Compound  Symmetry  System  Method  Result
SnS  -  sheet  HSE06  EA 2.83 eV
CdZnSSe  P3m1  neutral H at an interstitial site, 36 atoms/cell  PBE  largest atomic shift in the host crystal 1.407 Å
ZrTiN2  P-6m2  -  PBE  atomic volume 10.9 Å³/atom
Zr2CN  Pmmm  S-for-N substitution, biaxially strained by +3% in the (100) plane ({110} in cubic notation), substituted fraction 1/8  PBE  electronic density of states near the Fermi level (within about 0.4 eV) 0.269 states/eV per atom